crystal, space group, system, theory, remark, result
orthorhombic SnMg2O4, Pbam, -, r2SCAN meta-GGA, -, calculated direct band gap 3.74 eV
orthorhombic UGdLaO6, Imm2, -, HSE06 hybrid DFT, -, calculated band gap E_g 3.24 eV
CsHf10CoZn3Bi4, P4mm, -, r2SCAN meta-GGA, -, maximum local magnetic moment 1.68 μ_B; μ_0M 0.00 T; Fermi-level spin polarization magnitude 0.00 %; energy of the lowest non-ferromagnetic order relative to the ferromagnetic state -4 meV per magnetic atom
orthorhombic TaTi2O2N, Amm2, -, the RPA on formation and cohesion (on r²SCAN's orbitals), from hcp Ti, compound formation energy from RPA total energies -2.20 eV per atom
rhombohedral Ga3Ni2Li2 (01-18) surface, R3m, nonmagnetic calculation, r2SCAN meta-GGA, -, surface energy 0.84 J/m²
NiPt2Ag2, I4/mmm, -, r2SCAN meta-GGA, -, formation energy per atom -0.07 eV per atom
hexagonal Os3MnY2, P63/mmc, -, r2SCAN meta-GGA, -, atomic volume 17.9 Å³ per atom
Zn2CrO4, P4122, (001) surface, "learned potential, on a structure that it relaxed and DFT didn't", -, "MLIP adsorption energy of N (MLIP-relaxed structure, no DFT relaxation) 2.44 eV"
PtGeSb, P213, -, r2SCAN meta-GGA, -, formation energy per atom -0.35 eV per atom
Ca15Hf2Ti13Tc2O48, P1, (011) surface, r2SCAN meta-GGA, -, surface energy 1.31 J/m²
rhombohedral SnTlF3, R3c, -, r2SCAN meta-GGA, -, atomic volume 20.5 Å³ per atom
orthorhombic AlBeCu7Pt16Lu7, Imm2, -, r2SCAN meta-GGA, -, net spin moment 0.00 μB per atom
NaPt3In5Ga, P-3m1, -, HSE06 hybrid DFT, -, calculated band gap E_g 0.00 eV
triclinic Sc16PdSr7Se32, P-1, -, HSEsol, -, atomic volume 25.9 Å³ per atom
tetragonal PbPt4, P4/m, -, DFT (PBEsol), -, ρ 19.90 g/cm³; energy above the lowest-energy combination of other phases 63 meV/atom; total DOS at the Fermi energy 1.13 per eV per atom
orthorhombic ordered Li4Mg1.5Zn1.5S5 (010) surface, Pmm2, -, r2SCAN meta-GGA, -, surface energy 0.61 J/m²